Simulation summary

When Ga<sub>4</sub>PAs<sub>2</sub>Sb in Pm, No. 6 is calculated with DFT-PBEsol, the lowest q = 0 optical phonon frequency ν<sub>opt</sub> (minus sign if imaginary) is 46.24 1/cm.

When WRuN2 in Pmm2 is calculated with PET-OMat-S (machine-learned potential), the lowest q = 0 optical phonon frequency ν<sub>opt</sub> (minus sign if imaginary) is -133.9 1/cm.

When PbSnO<sub>2</sub>S in P4/mmm, No. 123 is calculated with SevenNet-l3i5 (machine-learned potential), the lowest q = 0 optical phonon frequency ν<sub>opt</sub> (minus sign if imaginary) is -153.8 1/cm.

We ran DFT-r2SCAN on Mg5Zn2O7 in C2/m (+3% uniaxial strain along [010]) and found that its lowest q = 0 optical phonon frequency ν<sub>opt</sub> (minus sign if imaginary) is 154.9 1/cm, its mean high-frequency relative permittivity is 3.443 and its mean long-wavelength refractive index is 1.855.